Simulation summary

Q: What does HSE06 give for the (11-20) facet of titanium silver telluride (Ti3AgTe6) (R-3) (9.8 Å thin film)?
A: The calculated energy band gap is 0.00 eV.

Q: What does PBEsol give for Ta2CrFe intermetallic (Pm-3m)?
A: The calculated energy band gap is 0.00 eV.

Task: estimate the HSE06 result for the (110) facet of Ta3Nb4 intermetallic (I4/mmm) (11.6 Å thin film).
Answer: calculated energy band gap 0.00 eV

Task: estimate the r2SCAN result for AlSiP3 (Pnma).
Answer: calculated energy band gap 0.52 eV